Simulation summary

Cu in Fm-3m, cubic, tin impurity atom on the (111) facet, Sn adatom attached to the close-packed B-type step (triangular microfacet) of unreconstructed vicinal (332), terrace width 11.7 Å, one Sn per 7.6 Å of step by PBEsol (remark: converged only to about 0.04 eV) -> change in the work function from the clean surface's 0.00 eV